At the PBEsol+DMFT level, Co2 Ge2 Ru4 Si1 (Amm2) shows a largest screened d-shell local moment in the paramagnetic phase of 1.134 μ_B, a maximum short-time (τ = 0) d-shell moment of 1.723 μ_B and a quasiparticle mass enhancement 1/Z of 2.167.